Computed values

According to DFT-PBE, La4FeSb9 (C2/m) has a volume of 29 Å³/atom.